CoCu₅Ni [Cm, No. 8]
functional: vdW-DF-C09
total magnetic moment per atom: 0.19 μB/atom

FMnN [Pmn2₁, No. 31], under 4 GPa pressure
functional: r2SCAN
total magnetic moment per atom: 0.00 μB/atom

Al₄CrFe₅ [P4/mmm, No. 123]
functional: AM05
total magnetic moment per atom: 0.01 μB/atom

As₂CdCoMgO₈ [P1, No. 1]
functional: HLE17
total magnetic moment per atom: 0.23 μB/atom